Formula; System; Method; Remark; CBM depth below vacuum [eV]
Cd2Cl3I5Mg2; 2D form, +4% biaxial strain in its plane; LDA; -; 4.11
S2W; 2D form, -0.5% biaxial strain in its plane; PBEsol; -; 3.69
Bi2Se3; sheet; PBE; -; 5.13
Bi2PCl2I; sheet; revPBE+D3(BJ); -; 3.76
BiS3Sb; 2D form; MS2; -; 5.06
BiSbSeTe2; sheet, +4.5% uniaxial strain in its plane, at right angles to a shortest lattice vector; PW91; -; 4.67
BiInNb2S4Se4; 2D form; r2SCAN; doubtful; 5.33
In2BiSbSe3Te3; sheet; rev-vdW-DF2; doubtful; 4.95
GaTe; 2D form, +3% biaxial strain in its plane; HSE06; -; 3.66
MoSSe; 2D form; LDA; doubtful; 4.51
CdCl4Mg; 2D form, +4% uniaxial strain in its plane, at right angles to a shortest lattice vector, other dimensions held; HSE06; -; 3.14
O4PbSn3; 2D form; r2SCAN+D3(BJ); doubtful; 2.81
S2Ti; 2D form, on the lattice of TiSe2; HSEsol; -; 5.46
Cl2FeInO2; 2D form; PBE; doubtful; 6.67
InSe; 2D form; PBE0@PBE; -; 3.07
Bi2Ge2S5; 2D form; r2SCAN; -; 5.00
NiO2; sheet, -1.5% biaxial strain in its plane; PBEsol; -; 6.76
O4PbS; 2D form, on the lattice of SnSO4; HSE06@PBE; -; 3.35
GaNbO2Se2; 2D form; PBE; doubtful; 4.60
SSeW; 2D form; r2SCAN; doubtful; 3.29
InSbSeTe2; 2D form, +0.5% biaxial strain in its plane; LDA; doubtful; 5.11
Cl6NiRu; 2D form, -1% biaxial strain in its plane; RPBE; -; 5.71
Sb2SeTe2; 2D form; PBE; doubtful; 4.25
OZn; 2D form, +0.75% biaxial strain in its plane; PBE+D3; -; 3.43